CH2CC(O)CHCCC on Ir(211) / rev-vdW-DF2 / nearest surface Ir distance from adsorbate C: 1.94 angstrom / length of the longest C-C bond within the adsorbed species: 1.51 angstrom / C–O bond length in the adsorbate: 1.22 angstrom